Crystal, System, Method, Remark, net atoms-in-molecules (AIM) charge of the adsorbate [e], ΔΦ (after minus before adsorption) [eV], Harmonic ν_max of the adsorbate [cm⁻¹]
"SiH3SiH2SiH2 adsorbed on the F-precovered (14.5 nm⁻²), Si-terminated (112) surface of tetragonal WSi2", A = 1.24 nm², rev-vdW-DF2, "the surface itself rearranges; the layer rearranges into a higher form than its reference, and a lower one may exist; the layer has a lower arrangement that the search missed; may include a further rebuilding of the surface", 0.48, -0.75, 2174